Simulation summary

* Zr5TiSn2 (I4/mmm): SevenNet-l3i5 (machine-learned potential) transverse speed of sound in a polycrystal 1.990 km/s, elastic Debye temperature 239.6 K
* Hg3ZnSeTe3 (Pmm2, orthorhombic), (001)-plane biaxial strain: +2.4%: PBEsol (remark: without LO-TO splitting) highest zone-center phonon frequency 177 cm-1
* Rb2Pt3Se4 (Fmmm): rSCAN (remark: doubtful: it includes the strain energy of another functional's geometry) formation energy -0.78 eV/atom
* YIn2Al (P4/mmm): r2SCAN (remark: doubtful) density of states within about 0.2 eV of the Fermi level 0.435 states/eV per atom, mean Fermi velocity 6.559 10⁵ m/s
* CuAlSTe (Cc, monoclinic), under biaxial strain of +3% in the (001) plane, other dimensions fixed: r2SCAN calculated smallest direct gap 1.512 eV
* YZnCuSi2 (I-4m2, tetragonal): PBEsol elastic constant C33 186.4 GPa, elastic constant C44 50.37 GPa, Drude plasma energy (mean over directions) 3.926 eV, Drude plasma energy (in the basal plane) 3.831 eV, Drude plasma energy (along c) 4.109 eV, resistivity times mean free path, ρλ (mean over directions) 18.56 10⁻¹⁶ Ω m²
* TaNb3C3 (R3m, rhombohedral): MACE-MPA-0 (machine-learned potential) shear modulus (Hill average) 73.88 GPa, Young's modulus (Hill average) 203.8 GPa, elastic constant C11 484.0 GPa, elastic constant C12 195.6 GPa, elastic constant C13 190.0 GPa, elastic constant C33 417.7 GPa
* Ti6Nb2VZn3 (Cmmm, orthorhombic), (001)-plane biaxial strain: -1.2%: r2SCAN longest distance from V to its first shell of neighbours 3.156 Å, strain normal to the (001) plane 1.648 %